Simulation summary

crystal  symmetry  case  method  remark  result
Co3RuNi2Ga6  I4mm  -  PET-OMat-S (machine-learned potential)  -  shear modulus (Hill average) 57.96 GPa; Young's modulus (Hill average) 155.7 GPa; highest zone-centre vibration of the computed cell 258.1 cm⁻¹; Poisson's ratio (Hill average) 0.343; longitudinal speed of sound in a polycrystal 5.189 km/s; transverse speed of sound in a polycrystal 2.534 km/s
La2RhPtP2  P-6m2  (11-20) surface, 8.3 Å film  DFT (PBEsol)  -  surface energy 1.47 J/m2
YSc3Al2N6  Cm  -  hybrid DFT (HSE06)  -  density 4.603 g/cm³; mean distance to the nearest neighbour 2.154 Å; lattice constant a 16.21 Å; lattice constant b 3.125 Å; lattice constant c 5.442 Å; β of the conventional cell 108.8 °
ZrMn6Ge6  P6/mmm  (10-11) surface, 3.8 Å film  DFT (PBEsol)  -  work function 4.61 eV
IrRhAl₂  Fm3̄m  (1 1 0) face, slab thickness = 8.4 Å  hybrid DFT (HSE06)  -  theoretical band gap 0.00 eV
Ca₄HfNb₃N₈  R3̄m  -  DFT (PBEsol)  -  density of states within about 0.4 eV of the Fermi level 0.293 states/eV per atom; shear modulus (Hill average) 148.6 GPa; Young's modulus (Hill average) 357.4 GPa; elastic constant C11 412.2 GPa; elastic constant C12 93.42 GPa; elastic constant C13 101.8 GPa
ZnCd₅S₅Se  P2  -  hybrid DFT (HSE06)  -  bulk modulus 60 GPa
L12 AuCu3  Pm-3m  Ni substituting for Cu, 1 in 24  DFT (LDA)  doubtful: it includes the strain energy of another functional's geometry  substitution energy 0.13 eV
ZrTi3Pd12  P-3m1  -  DFT (r2SCAN)  -  energy of formation -0.71 eV/atom
ZrSc7Pt4Zn2  C2/m  close pair  HISS  -  density of states within about 0.4 eV of the Fermi level 0.478 states/eV per atom
Ca8MgZn5  Amm2  -  DFT (PBEsol)  -  volume 27.3 Å³/atom
Zn₂Ge₃O₈  C2/m  -  DFT (PBEsol)  -  shear modulus (Hill average) 45.04 GPa; Young's modulus (Hill average) 123.6 GPa; Poisson's ratio (Hill average) 0.372; longitudinal speed of sound in a polycrystal 6.152 km/s; transverse speed of sound in a polycrystal 2.776 km/s
NiAs-type titanium monoselenide  -  Cd at the Ti position (CdTi), substituted fraction x = 1/18  DFT (r2SCAN)  -  lattice constant a 3.507 Å; lattice constant c 6.652 Å; mean distance from the doped site to its 6 nearest neighbours 2.722 Å; change in volume per atom 3.250 %
NbRu₃Co₂Al₄  P4mm  (1 1 0) face, slab thickness = 4.2 Å  DFT (PBEsol)  -  net moment 0.16 μB/atom
SrNi3Al2  P6/mmm  Zn substituting for Al, 1 in 12  r²SCAN+SOC  -  density of states within about 0.4 eV of the Fermi level 0.425 states/eV per atom
CaPdGa2Ge  I4mm  (100) surface, 4.1 Å film  PBEsol+SOC  -  work function 3.69 eV
CrPSe₄  P1̄  neutral interstitial Li (Liᵢ), 36-atom simulation cell  r²SCAN+rVV10  -  net spin moment of the cell 19 μB; largest spin moment on one atom 3.314 μB
Tl₂ZnF₄  I4/mmm  (1 0 0) face, slab thickness = 10.3 Å  hybrid DFT (HSE06)  -  ionization energy 6.88 eV
Ba2PI  R-3m  (11-20) surface, 11.7 Å film  vdW-DF-C09  -  ionization energy 2.57 eV
Hf₂CN₄  P3̄m1  (112̄0) face, slab thickness = 5.3 Å  DFT (PBEsol)  -  surface energy 1.46 J/m2
Co3Zn  R-3m  (11-20) surface, 5.0 Å film  hybrid DFT (HSE06)  doubtful: it includes the strain energy of another functional's geometry  surface energy 1.72 J/m2
Ta₂V₃Sn  P6₃/mmc  neutral interstitial H (Hᵢ), 36-atom simulation cell  BEEF-vdW  -  density of states within about 0.4 eV of the Fermi level 1.062 states/eV per atom
Nb₂Ni₂GeSi  P4mm  neutral interstitial He (Heᵢ), 24-atom simulation cell  DFT (r2SCAN)  -  density of states within about 0.4 eV of the Fermi level 0.611 states/eV per atom
Zr₃TaSi₂  Fmm2  -  DFT (PBEsol)  -  elastic Debye temperature 463.9 K
anti-ThCr2Si2-type La₂BiO₂  -  Pd at the Bi position (PdBi), substituted fraction x = 1/5  r²SCAN+D3(BJ)+SOC  -  density of states within about 0.4 eV of the Fermi level 0.194 states/eV per atom
Ta₂Ir₂AlSb  Fdd2  -  hybrid DFT (HSE06)  -  theoretical widest gap near the Fermi level 1.239 eV; theoretical gap between filled and empty levels 1.239 eV
Ru₂Co  P3̄m1  (0001) face, slab thickness = 12.6 Å  HISS  doubtful: it includes the strain energy of another functional's geometry  surface energy 2.58 J/m2
Rh2Ge  Pnma  (100) surface, 5.4 Å film  r²SCAN+SOC  -  density of states within about 0.2 eV of the Fermi level 0.792 states/eV per atom
Si₂Te₂I  P1̄  two-dimensional structure, 2-layer  PBEsol+D3(BJ)  -  ionization energy 4.53 eV
Ge₈S₃Se₄Te  Pm  neutral Se antisite on the S site (SeS) (site 3 of 3), supercell size: 32 atoms, reference: pure elements  r²SCAN+rVV10  -  defect formation energy 0.20 eV
SrCaZn₂As₃  P1̄  neutral Ca antisite on the Sr site (CaSr), 28-atom simulation cell  HISS  -  theoretical widest gap near the Fermi level 1.112 eV; theoretical gap between filled and empty levels 1.112 eV
Sr₂Ir₂InSi  P4mm  neutral Sr-site vacancy (VSr) (9-fold site), supercell size: 24 atoms, reference: pure elements  hybrid DFT (HSE06)  doubtful: it includes the strain energy of another functional's geometry  defect formation energy 1.48 eV